Q: What does PBEsol give for Pd$_3$Sc$_4$Zn (P4/mmm)?
A: The cell length a is 3.298 Å, the c lattice constant is 12.90 Å, the crystallographic density D$_x$ is 6.681 g/cc and the average nearest-neighbor distance is 2.832 Å.